DFT results

compound, theory, remark, result, experimental value
GaP₀.₄₃₇₅As₀.₅₆₂₅/GaAs heterojunction grown on GaAs₀.₅P₀.₅(001), HSE06 with spin–orbit coupling, -, conduction band step from GaP0.4375As0.5625 to GaAs -0.250 eV; valence band step from GaAs to GaP0.4375As0.5625 -0.276 eV; theoretical band gap Eg of GaP0.4375As0.5625 1.93 eV; theoretical band gap Eg of GaAs 1.41 eV, -
GaAs/AlAs heterojunction grown on GaAs(001), HSE06 with spin–orbit coupling, -, conduction band step from GaAs to AlAs 0.0801 eV; valence band step from AlAs to GaAs 0.587 eV; theoretical band gap Eg of GaAs 1.30 eV; theoretical band gap Eg of AlAs 1.97 eV, "the interface of AlAs with GaAs: valence band offset = 0.4 eV (GaAs's edge is the higher, XPS); the interface of GaAs with AlAs: conduction band offset = 0.29 eV (AlAs's edge is the higher, 300 K)"
In0.1875Al0.0625Ga0.75Sb/In0.5Al0.5Sb on In0.375Al0.625Sb(001), HSE06 with spin–orbit coupling, -, conduction band step from In₀.₁₈₇₅Al₀.₀₆₂₅Ga₀.₇₅Sb to In₀.₅Al₀.₅Sb 0.543 eV; valence band step from In₀.₅Al₀.₅Sb to In₀.₁₈₇₅Al₀.₀₆₂₅Ga₀.₇₅Sb 0.247 eV; theoretical band gap Eg of In₀.₁₈₇₅Al₀.₀₆₂₅Ga₀.₇₅Sb 0.239 eV; theoretical band gap Eg of In₀.₅Al₀.₅Sb 1.03 eV, -
Ga₀.₆₈₇₅In₀.₃₁₂₅As/Al₀.₄₃₇₅Ga₀.₅₆₂₅As₀.₉₃₇₅Sb₀.₀₆₂₅ heterojunction grown on GaAs(001), HSE06 with spin–orbit coupling, -, conduction band step from Ga0.6875In0.3125As to Al0.4375Ga0.5625As0.9375Sb0.0625 0.646 eV; valence band step from Al0.4375Ga0.5625As0.9375Sb0.0625 to Ga0.6875In0.3125As 0.241 eV; theoretical band gap Eg of Ga0.6875In0.3125As 0.878 eV; theoretical band gap Eg of Al₀.₄₃₇₅Ga₀.₅₆₂₅As₀.₉₃₇₅Sb₀.₀₆₂₅ 1.77 eV, -
Cd₀.₆₂₅Zn₀.₃₇₅Se/Hg₀.₁₈₇₅Zn₀.₅₆₂₅Cd₀.₁₂₅Mg₀.₁₂₅Se heterojunction grown on InP(001), HSE06 with spin–orbit coupling, -, conduction band step from Cd0.625Zn0.375Se to Hg0.1875Zn0.5625Cd0.125Mg0.125Se 0.00867 eV; valence band step from Hg0.1875Zn0.5625Cd0.125Mg0.125Se to Cd0.625Zn0.375Se -0.0382 eV; theoretical band gap Eg of Cd0.625Zn0.375Se 1.62 eV; theoretical band gap Eg of Hg₀.₁₈₇₅Zn₀.₅₆₂₅Cd₀.₁₂₅Mg₀.₁₂₅Se 1.59 eV, -
Ga₀.₅Al₀.₅As/GaP₀.₂₅As₀.₇₅ heterojunction grown on GaAs(001), HSE06 with spin–orbit coupling, -, conduction band step from Ga0.5Al0.5As to GaP0.25As0.75 -0.227 eV; valence band step from GaP0.25As0.75 to Ga0.5Al0.5As -0.222 eV; theoretical band gap Eg of Ga0.5Al0.5As 1.96 eV; theoretical band gap Eg of GaP0.25As0.75 1.51 eV, -
CdSe/Mg₀.₄₃₇₅Cd₀.₅₆₂₅Se heterojunction grown on Zn₀.₁₂₅Cd₀.₈₇₅Se(001), HSE06 with spin–orbit coupling, -, conduction band step from CdSe to Mg0.4375Cd0.5625Se 0.502 eV; valence band step from Mg0.4375Cd0.5625Se to CdSe 0.330 eV; theoretical band gap Eg of CdSe 1.37 eV; theoretical band gap Eg of Mg0.4375Cd0.5625Se 2.21 eV, -
GaSb/Al0.125Ga0.875Sb on GaSb(110), HSE06 with spin–orbit coupling, -, conduction band step from GaSb to Al₀.₁₂₅Ga₀.₈₇₅Sb 0.0697 eV; valence band step from Al₀.₁₂₅Ga₀.₈₇₅Sb to GaSb 0.0506 eV; theoretical band gap Eg of GaSb 0.593 eV; theoretical band gap Eg of Al₀.₁₂₅Ga₀.₈₇₅Sb 0.714 eV, -
Ga0.8125Al0.1875N/Ga0.3125Al0.6875N heterojunction grown on Ga0.8125Al0.1875N(101̄0), HSE06 with spin–orbit coupling, -, conduction band step from Ga0.8125Al0.1875N to Ga0.3125Al0.6875N 0.520 eV; theoretical band gap Eg of Ga0.8125Al0.1875N 3.62 eV; theoretical band gap Eg of Ga0.3125Al0.6875N 4.41 eV, -
β-Al₀.₅In₀.₂₅Ga₁.₂₅O₃/β-Ga₁.₂₅Al₀.₇₅O₃ heterojunction grown on β-Ga₂O₃(001), a dielectric-dependent hybrid with spin–orbit coupling, -, conduction band step from β-Al0.5In0.25Ga1.25O3 to β-Ga1.25Al0.75O3 0.452 eV; theoretical band gap Eg of β-Al₀.₅In₀.₂₅Ga₁.₂₅O₃ 5.16 eV; theoretical band gap Eg of β-Ga1.25Al0.75O3 5.71 eV, -
Zn₀.₆₂₅Cd₀.₃₇₅S₀.₅₆₂₅Se₀.₄₃₇₅/GaP₀.₃₁₂₅As₀.₆₈₇₅ heterojunction grown on GaAs(110), HSE06 with spin–orbit coupling, this method failed a lab check: barrier for electrons, conduction band step from Zn0.625Cd0.375S0.5625Se0.4375 to GaP0.3125As0.6875 0.308 eV, -
GaP₀.₁₂₅As₀.₈₇₅/AlP₀.₁₂₅As₀.₈₇₅ heterojunction grown on AlAs₀.₆₈₇₅P₀.₃₁₂₅(001), HSE06 with spin–orbit coupling, -, conduction band step from GaP0.125As0.875 to AlP0.125As0.875 -0.146 eV; valence band step from AlP0.125As0.875 to GaP0.125As0.875 0.587 eV; theoretical band gap Eg of GaP0.125As0.875 1.49 eV; theoretical band gap Eg of AlP0.125As0.875 1.93 eV, -
β-Ga₁.₂₅Al₀.₇₅O₃/β-Al₀.₂₅In₀.₂₅Ga₁.₅O₃ heterojunction grown on β-Ga₂O₃(2̄01), a dielectric-dependent hybrid with spin–orbit coupling, -, conduction band step from β-Ga1.25Al0.75O3 to β-Al0.25In0.25Ga1.5O3 -0.457 eV; theoretical band gap Eg of β-Ga1.25Al0.75O3 5.73 eV; theoretical band gap Eg of β-Al₀.₂₅In₀.₂₅Ga₁.₅O₃ 5.05 eV, -
Ge₀.₄₆₈₇₅Si₀.₅₃₁₂₅/Si₀.₀₃₁₂₅Ge₀.₈₄₃₇₅Sn₀.₁₂₅ heterojunction grown on Ge(001), HSE06 with spin–orbit coupling, -, conduction band step from Ge0.46875Si0.53125 to Si0.03125Ge0.84375Sn0.125 0.323 eV; valence band step from Si0.03125Ge0.84375Sn0.125 to Ge0.46875Si0.53125 -0.532 eV; theoretical band gap Eg of Ge0.46875Si0.53125 0.646 eV; theoretical band gap Eg of Si₀.₀₃₁₂₅Ge₀.₈₄₃₇₅Sn₀.₁₂₅ 0.436 eV, -
InAs0.5P0.5/AlP0.375Sb0.625 on InP(001), HSE06 with spin–orbit coupling, -, conduction band step from InAs₀.₅P₀.₅ to AlP₀.₃₇₅Sb₀.₆₂₅ 0.704 eV; valence band step from AlP₀.₃₇₅Sb₀.₆₂₅ to InAs₀.₅P₀.₅ -0.155 eV; theoretical band gap Eg of InAs₀.₅P₀.₅ 0.834 eV; theoretical band gap Eg of AlP₀.₃₇₅Sb₀.₆₂₅ 1.38 eV, -
AlP0.625As0.375/AlP0.5As0.5 heterojunction grown on AlP0.625As0.375(110), HSE06 with spin–orbit coupling, -, conduction band step from AlP0.625As0.375 to AlP0.5As0.5 0.0166 eV; valence band step from AlP0.5As0.5 to AlP0.625As0.375 -0.0789 eV; theoretical band gap Eg of AlP0.625As0.375 2.08 eV; theoretical band gap Eg of AlP0.5As0.5 2.02 eV, -
Ge/Si on Si0.5625Ge0.4375(110), HSE06 with spin–orbit coupling, -, conduction band step from Ge to Si -0.379 eV; valence band step from Si to Ge 0.854 eV; theoretical band gap Eg of Ge 0.520 eV; theoretical band gap Eg of Si 0.995 eV, "the interface of Si with Ge: conduction band offset = 0.12 eV (Si's edge is the higher, 298 K, n-n heterojunction, Ge grown on cleaved Si, capacitance-voltage), valence band offset = 0.81 eV (Ge's edge is the higher, (001) face, pseudomorphic, Ge strained to cubic Si, in situ XPS)"
CdS0.6875Se0.3125/ZnS0.3125Te0.6875 on InP(001), HSE06 with spin–orbit coupling, -, conduction band step from CdS₀.₆₈₇₅Se₀.₃₁₂₅ to ZnS₀.₃₁₂₅Te₀.₆₈₇₅ 0.949 eV; valence band step from ZnS₀.₃₁₂₅Te₀.₆₈₇₅ to CdS₀.₆₈₇₅Se₀.₃₁₂₅ -0.983 eV; theoretical band gap Eg of CdS₀.₆₈₇₅Se₀.₃₁₂₅ 1.79 eV; theoretical band gap Eg of ZnS₀.₃₁₂₅Te₀.₆₈₇₅ 1.75 eV, -
Cd₀.₆₈₇₅Zn₀.₃₁₂₅Se/Hg₀.₄₃₇₅Cd₀.₃₁₂₅Mg₀.₂₅Se heterojunction grown on Zn₀.₂₅Cd₀.₇₅Se(001), HSE06 with spin–orbit coupling, -, conduction band step from Cd0.6875Zn0.3125Se to Hg0.4375Cd0.3125Mg0.25Se -0.421 eV; valence band step from Hg0.4375Cd0.3125Mg0.25Se to Cd0.6875Zn0.3125Se -0.0964 eV; theoretical band gap Eg of Cd0.6875Zn0.3125Se 1.56 eV; theoretical band gap Eg of Hg₀.₄₃₇₅Cd₀.₃₁₂₅Mg₀.₂₅Se 1.04 eV, -
GaSb₀.₆₂₅As₀.₃₇₅/In₀.₃₇₅Al₀.₃₁₂₅Ga₀.₃₁₂₅As heterojunction grown on In₀.₃₇₅Al₀.₃₁₂₅Ga₀.₃₁₂₅As(001), HSE06 with spin–orbit coupling, -, conduction band step from GaSb0.625As0.375 to In0.375Al0.3125Ga0.3125As -0.216 eV; valence band step from In0.375Al0.3125Ga0.3125As to GaSb0.625As0.375 0.785 eV; theoretical band gap Eg of GaSb0.625As0.375 0.684 eV; theoretical band gap Eg of In₀.₃₇₅Al₀.₃₁₂₅Ga₀.₃₁₂₅As 1.25 eV, -
In₀.₀₆₂₅Al₀.₈₁₂₅Ga₀.₁₂₅As₀.₉₃₇₅Sb₀.₀₆₂₅/GaAs heterojunction grown on In₀.₀₆₂₅Al₀.₈₁₂₅Ga₀.₁₂₅As₀.₉₃₇₅Sb₀.₀₆₂₅(001), HSE06 with spin–orbit coupling, -, conduction band step from In₀.₀₆₂₅Al₀.₈₁₂₅Ga₀.₁₂₅As₀.₉₃₇₅Sb₀.₀₆₂₅ to GaAs -0.317 eV; valence band step from GaAs to In₀.₀₆₂₅Al₀.₈₁₂₅Ga₀.₁₂₅As₀.₉₃₇₅Sb₀.₀₆₂₅ -0.412 eV; theoretical band gap Eg of In₀.₀₆₂₅Al₀.₈₁₂₅Ga₀.₁₂₅As₀.₉₃₇₅Sb₀.₀₆₂₅ 1.86 eV; theoretical band gap Eg of GaAs 1.13 eV, -
Al₀.₆₂₅In₀.₃₇₅As/Ga₀.₆₂₅In₀.₃₇₅As heterojunction grown on InP(001), HSE06 with spin–orbit coupling, -, conduction band step from Al0.625In0.375As to Ga0.625In0.375As -0.672 eV; valence band step from Ga0.625In0.375As to Al0.625In0.375As -0.337 eV; theoretical band gap Eg of Al0.625In0.375As 1.61 eV; theoretical band gap Eg of Ga0.625In0.375As 0.602 eV, -
PbZr0.75Ti0.25O3/Sr0.5Pb0.5Hf0.75Ti0.25O3 on PbZr0.75Ti0.25O3(001), a dielectric-dependent hybrid with spin–orbit coupling, this method failed a lab check: barrier for electrons, conduction band step from PbZr₀.₇₅Ti₀.₂₅O₃ to Sr₀.₅Pb₀.₅Hf₀.₇₅Ti₀.₂₅O₃ 0.263 eV, -
PbSn0.75Zr0.25O3/SrSn0.75Zr0.25O3 heterojunction grown on PbSn0.75Zr0.25O3(001), a dielectric-dependent hybrid with spin–orbit coupling, this method failed a lab check: barrier for electrons, conduction band step from PbSn0.75Zr0.25O3 to SrSn0.75Zr0.25O3 0.303 eV, -
Al₀.₀₆₂₅In₀.₉₃₇₅As/Zn₀.₁₈₇₅Cd₀.₅Mg₀.₃₁₂₅Se heterojunction grown on ZnSe₀.₂₅Te₀.₇₅(110), HSE06 with spin–orbit coupling, this method failed a lab check: barrier for electrons, conduction band step from Al0.0625In0.9375As to Zn0.1875Cd0.5Mg0.3125Se 0.427 eV, -
ZnTe/Mg₀.₄₃₇₅Cd₀.₅₆₂₅Se heterojunction grown on GaSb(001), HSE06 with spin–orbit coupling, -, conduction band step from ZnTe to Mg0.4375Cd0.5625Se -0.909 eV; valence band step from Mg0.4375Cd0.5625Se to ZnTe 1.12 eV; theoretical band gap Eg of ZnTe 1.96 eV; theoretical band gap Eg of Mg0.4375Cd0.5625Se 2.17 eV, -
Ge₀.₈₇₅Si₀.₁₂₅/Sn₀.₀₆₂₅Ge₀.₉₃₇₅ heterojunction grown on Si₀.₅Ge₀.₅(110), HSE06 with spin–orbit coupling, -, conduction band step from Ge0.875Si0.125 to Sn0.0625Ge0.9375 -0.205 eV; valence band step from Sn0.0625Ge0.9375 to Ge0.875Si0.125 -0.268 eV; theoretical band gap Eg of Ge0.875Si0.125 0.736 eV; theoretical band gap Eg of Sn0.0625Ge0.9375 0.263 eV, -
In0.25Ga0.75As/In0.375Ga0.625As on InP(001), HSE06 with spin–orbit coupling, -, conduction band step from In₀.₂₅Ga₀.₇₅As to In₀.₃₇₅Ga₀.₆₂₅As -0.0519 eV; valence band step from In₀.₃₇₅Ga₀.₆₂₅As to In₀.₂₅Ga₀.₇₅As 0.0450 eV; theoretical band gap Eg of In₀.₂₅Ga₀.₇₅As 0.609 eV; theoretical band gap Eg of In₀.₃₇₅Ga₀.₆₂₅As 0.602 eV, -
GaSb/In₀.₃₁₂₅Al₀.₆₈₇₅As₀.₀₆₂₅Sb₀.₉₃₇₅ heterojunction grown on GaSb(001), HSE06 with spin–orbit coupling, -, conduction band step from GaSb to In₀.₃₁₂₅Al₀.₆₈₇₅As₀.₀₆₂₅Sb₀.₉₃₇₅ 0.455 eV; valence band step from In₀.₃₁₂₅Al₀.₆₈₇₅As₀.₀₆₂₅Sb₀.₉₃₇₅ to GaSb 0.225 eV; theoretical band gap Eg of GaSb 0.589 eV; theoretical band gap Eg of In₀.₃₁₂₅Al₀.₆₈₇₅As₀.₀₆₂₅Sb₀.₉₃₇₅ 1.27 eV, -
AlAs/In0.25Al0.25Ga0.5As on GaAs(001), HSE06 with spin–orbit coupling, -, conduction band step from AlAs to In₀.₂₅Al₀.₂₅Ga₀.₅As -0.0551 eV; valence band step from In₀.₂₅Al₀.₂₅Ga₀.₅As to AlAs -0.534 eV; theoretical band gap Eg of AlAs 1.97 eV; theoretical band gap Eg of In₀.₂₅Al₀.₂₅Ga₀.₅As 1.38 eV, -
Ga₀.₅In₀.₅As/In₀.₁₈₇₅Al₀.₀₆₂₅Ga₀.₇₅As heterojunction grown on In₀.₃₁₂₅Al₀.₆₈₇₅As(001), HSE06 with spin–orbit coupling, -, conduction band step from Ga0.5In0.5As to In0.1875Al0.0625Ga0.75As 0.164 eV; valence band step from In0.1875Al0.0625Ga0.75As to Ga0.5In0.5As 0.0491 eV; theoretical band gap Eg of Ga0.5In0.5As 0.715 eV; theoretical band gap Eg of In₀.₁₈₇₅Al₀.₀₆₂₅Ga₀.₇₅As 0.927 eV, -
GaSb/In0.75Ga0.25As0.4375Sb0.5625 on In0.75Ga0.25As0.4375Sb0.5625(001), HSE06 with spin–orbit coupling, -, conduction band step from GaSb to In₀.₇₅Ga₀.₂₅As₀.₄₃₇₅Sb₀.₅₆₂₅ -0.454 eV; valence band step from In₀.₇₅Ga₀.₂₅As₀.₄₃₇₅Sb₀.₅₆₂₅ to GaSb 0.249 eV; theoretical band gap Eg of GaSb 0.316 eV; theoretical band gap Eg of In₀.₇₅Ga₀.₂₅As₀.₄₃₇₅Sb₀.₅₆₂₅ 0.111 eV, -